Crystal & Space group & System & Functional & Remark & Average distance from each atom to its closest neighbor [Å] & Distance between the top and bottom atomic planes of the slab [Å] & Shortest interatomic distance [Å] \\
\hline
orthorhombic FeTe$_2$(010) slab & - & 15.6 Å thick layer & DFT (PBE) & doubtful & 2.517 & 14.44 & 2.427 \\
Hf1 S4 Zr1(100) slab & I$\bar{4}$m2, no. 119 & 7.6 Å thick layer & r2SCAN meta-GGA & - & 2.442 & 6.020 & 2.344 \\
rocksalt YBi(001) slab & Fm$\bar{3}$m, no. 225 & 9.5 Å thick layer & DFT (PBE) & - & 3.105 & 6.579 & 3.041 \\
Cr1 Na1 S1 Se1(11$\bar{2}$0) slab & R3m, no. 160 & 5.5 Å thick layer & DFT (PBE) & - & 2.486 & 4.189 & 2.287 \\